DFT results

Crystal  Space group  System  Method  Remark  Result
ordered Ge0.1Si0.9  R3m, #160  -  HSE06  -  calculated maximum gap around the Fermi energy 1.113 eV; calculated gap between the highest occupied and lowest unoccupied levels 1.113 eV
Mg2ZnSi3N6  Cm, #8  -  PBE+D3(BJ)  -  Zn–neighbour distance averaged over the 4 closest atoms 1.995 angstrom; Mg–neighbour distance averaged over the 4 closest atoms 1.994 angstrom
AlB2-type yttrium diboride(11-20) slab  -  8.2 Å thick film  r²SCAN  -  ⟨d_NN⟩ 2.048 angstrom; film thickness t from the outermost nuclear positions 6.872 angstrom; shortest interatomic distance d_min 1.629 angstrom
NbW2Mo3(010) slab  Cmm2, #35  9.0 Å thick film  PBE  -  DOS near E_F (about ±0.2 eV) 0.849 states/eV per atom
ordered PdSi0.75Ge0.25  Pm, #6  -  PBE  -  DOS near E_F (about ±0.4 eV) 0.263 states/eV per atom
CrAlO2Cl2  Pmm2, #25  atomically thin sheet, layer count 1  r²SCAN  -  largest single-site spin moment (m_max) 2.897 μ_B
ordered In0.25Al0.75P  I-42m, #121  neutral Al vacancy (V_{Al}) (site 2 of 2), 32 atoms per supercell  HSE06  -  calculated maximum gap around the Fermi energy 1.546 eV; calculated gap between the highest occupied and lowest unoccupied levels 0.000 eV; largest single-site spin moment (m_max) 0.100 μ_B
GaBNSb  R3m, #160  neutral Sb vacancy (V_{Sb}), 28 atoms per supercell  LDA  doubtful: the average over energy may be far from the value at the Fermi level itself, and can even change the other way  DOS near E_F (about ±0.4 eV) 0.129 states/eV per atom
MgZn5O6  Cm  neutral O vacancy (site 3 of 6), 36-atom cell  r²SCAN  -  calculated maximum gap around the Fermi energy 2.144 eV; calculated gap between the highest occupied and lowest unoccupied levels 2.144 eV
cubic SrF2  Fm-3m  (110) surface, 10.4 Å film  PW91  -  CBM depth below vacuum 1.14 eV
germanium-I  -  neutral H interstitial defect (H_{i}), 32-atom simulation cell, with respect to the elemental phases  PBEsol  -  defect formation energy 1.50 eV
Ni3Bi4(001) slab  C2/m, #12  11.1 Å thick film  PBE  -  work function 4.06 eV
Zr2Pt3S3Se7  P3m1  As substituting for Se (site 7 of 7), 4.76% As  PBE+D3(BJ)  -  DOS near E_F (about ±0.4 eV) 0.194 states/eV per atom
WC-type niobium(III) nitride  -  neutral N vacancy (V_{N}), 36 atoms per supercell  LDA  -  average outward relaxation of the first-neighbor shell around the defect 0.010 angstrom; largest displacement of a host atom 0.016 angstrom
AlInGa2O6  R3  -  PBE  doubtful  harmonic average of the effective mass of holes over crystal directions 1.666 m_e
ordered Sc0.8Al0.2N(010) slab  Immm, #71  6.6 Å thick film  r²SCAN  -  ⟨d_NN⟩ 2.155 angstrom; film thickness t from the outermost nuclear positions 4.444 angstrom; shortest interatomic distance d_min 2.026 angstrom
CsAg3S2(100) slab  C2/m, #12  7.3 Å thick film  PBE+D4  -  calculated band-gap energy 0.98 eV
SnGeSSe  P21/m  sheet, 1 layer  LDA  -  CBM depth below vacuum 4.26 eV
ordered Hf0.5Zr0.5O2  P-4m2, #115  neutral Zr vacancy (V_{Zr}), 24 atoms per supercell  HSE06@PBE  -  calculated maximum gap around the Fermi energy 3.455 eV; calculated gap between the highest occupied and lowest unoccupied levels 1.541 eV; total spin magnetic moment of the cell 4 μ_B; largest single-site spin moment (m_max) 0.416 μ_B
HfZrTi2O8  P2  neutral Cu interstitial, 36-atom cell  PBE  doubtful  total spin magnetic moment of the cell 0.474 μ_B; largest single-site spin moment (m_max) 0.085 μ_B
dinickel boride(100) slab  I4/mcm, #140  9.9 Å thick film  r²SCAN  -  work function 4.39 eV
indium mononitride  -  (11-20)-oriented film, approximately 7 Å thick, with Sc on the outermost In sites  PBEsol  -  ⟨d_NN⟩ 2.049 angstrom; geometric thickness (center to center of the outermost atoms) 5.035 angstrom; distance from a substituted site to the nearest host atom in the film 2.001 angstrom
ordered ZnS0.4Se0.4Te0.2(11-20) slab  R3m, #160  4.0 Å thick film  PBE  -  VBM depth below vacuum 5.85 eV
LiSbSn2O6  R3, #146  neutral Li-on-Sn antisite defect (Li_{Sn}) (site 1 of 2), 30-atom simulation cell, with respect to the elemental phases  PBE  doubtful  defect formation energy -0.67 eV
manganese monoboride  -  (001)-oriented film, approximately 8 Å thick, with Fe on the outermost Mn sites  PBE  -  work function 4.80 eV
potassium metaantimonate(10-11) slab  R-3, #148  18.2 Å thick film  r2SCAN+D3(BJ)  doubtful: it includes the strain energy of another functional's geometry  γ_surf 0.90 J m⁻²
K2AgNbS4  Fddd, #70  -  r²SCAN  -  heat of formation -1.19 eV/atom
BiSbSeTe2  R3m, #160  atomically thin sheet, number of layers: 2  RPBE+D3  -  cleaving energy 0.33 J m⁻²
cubic perovskite rubidium magnesium trifluoride  Pm-3m, #221  neutral Rb vacancy (V_{Rb}), 40 atoms per supercell  PBE+D3  doubtful  total spin magnetic moment of the cell 0.000 μ_B; largest single-site spin moment (m_max) 0.000 μ_B
TeMoO6  P4/mmm, #123  -  PBE  doubtful: it includes the strain energy of another functional's geometry  heat of formation -1.18 eV/atom
rhombohedral trinickel disulphide(10-11) slab  -  8.1 Å thick film  r²SCAN  -  work function 4.67 eV
ordered Hf0.25Zr0.75C  Pm-3m, #221  -  SevenNet-0 (machine-learned potential)  -  ΔE_mix vs. Fm-3m ZrC and Fm-3m HfC 0.861 meV/atom